| compound | symmetry | functional | remark | energy of mixing from Mg2RuIrZn2 and Sc2RuIrZn2 in the Amm2 structure [meV/atom] |
|---|---|---|---|---|
| Mg3ScRu2Ir2Zn4 | Cm | SOGGA | doubtful: it includes the strain energy of another functional's geometry | -26.76 |